According to PBE+D3(BJ), a Li2HCl(10-10) slab (space group R-3m, rhombohedral) (4.8 Å film) has an E_vac − E_CBM of 1.53 eV.

According to SCAN, a neutral Mo-on-W antisite in WMoN2 (space group P63/mmc) (32-atom cell) has an electronic DOS in a window of about ±0.4 eV centered on the Fermi energy of 0.386 states/eV per atom.